{"compound": "VMo2TaC4", "space_group": "R3m", "method": "GGA-PBE", "average DOS within approximately ±0.2 eV of the Fermi level [states/eV per atom]": 0.510}
{"compound": "ordered CoGe0.5Si0.5", "space_group": "P4/mmm", "method": "LDA", "volume per atom [Å^3/atom]": 11.0}
{"compound": "ordered Ga0.25Al0.75As", "space_group": "P-3m1", "system": "-2.4% isotropic strain within the (11-20) plane", "method": "PET-MAD-S 1.6 (machine-learned potential)", "volume per atom [Å^3/atom]": 18.1}
{"compound": "monoclinic WO3", "space_group": "P21/c", "system": "-1% isotropic strain within the (001) plane", "method": "GGA-PBEsol", "E_strain [meV per atom]": 0.636, "average in-plane stress (tensile positive) [GPa]": -0.503}
{"compound": "V2W5N7", "space_group": "Amm2", "method": "PET-MAD-S 1.6 (machine-learned potential)", "ΔH_f [eV atom⁻¹]": -0.55}
{"compound": "Ag3Sb", "space_group": "Pm-3m", "system": "pressure: 5 GPa", "method": "GGA-PBEsol", "average DOS within approximately ±0.2 eV of the Fermi level [states/eV per atom]": 0.280}
{"compound": "CuAu-ordered GaSb0.5As0.5", "method": "PBE+D3(BJ)", "volume per atom [Å^3/atom]": 26.3}
{"compound": "ordered NbAs0.25P0.75", "space_group": "C2", "system": "+2.4% isotropic strain within the (001) plane", "method": "GGA-PBEsol", "volume per atom [Å^3/atom]": 16.5}
{"compound": "A15 V3Si", "system": "biaxially strained by +2% in the (001) plane, cell otherwise fixed", "method": "GGA-PBE", "⟨d_NN⟩ [Å]": 2.428, "shortest V–neighbor distance in the first coordination shell [Å]": 2.351, "distance from V to its farthest first-shell neighbor [Å]": 2.937}
{"compound": "KLaHf2O6", "space_group": "Amm2", "method": "GGA-PBEsol", "unit-cell edge length a [Å]": 8.221, "cell length b [Å]": 5.746, "lattice parameter c [Å]": 5.772, "ρ [g/cm³]": 7.686, "⟨d_NN⟩ [Å]": 2.177, "shortest O–neighbor distance in the first coordination shell [Å]": 2.032}
{"compound": "Zn2InGaO5", "space_group": "P63/mmc", "system": "-1.5% biaxial strain in the (0001) plane", "method": "GGA-PBEsol", "volume per atom [Å^3/atom]": 11.6}
{"compound": "Mo3W4N7", "space_group": "P-6m2", "system": "P-6m2 ordering, 14% unlike pairs", "method": "revPBE", "average DOS within approximately ±0.4 eV of the Fermi level [states/eV per atom]": 0.535}
{"compound": "AgPdCs2F6", "space_group": "Fm-3m", "method": "rev-vdW-DF2", "remark": "doubtful: it includes the strain energy of another functional's geometry", "ΔH_f [eV atom⁻¹]": -2.03}
{"compound": "NiFeGe2", "space_group": "Pmc21", "method": "GGA-PBEsol", "average DOS within approximately ±0.2 eV of the Fermi level [states/eV per atom]": 0.773, "spin polarisation of the electronic states near the Fermi level [%]": -55.69, "highest spin moment of any atom [μB]": 1.397}
{"compound": "Hf2ZrS5Te", "space_group": "P3m1", "method": "PBE+D3(BJ)", "volume per atom [Å^3/atom]": 22.6}
{"compound": "3C-SiC", "space_group": "F-43m", "system": "-2.4% uniaxial strain along [001]", "method": "GFN1-xTB (tight binding)", "minimum optical phonon frequency ω_min at the Γ point (imaginary modes negative) [1/cm]": 692.9}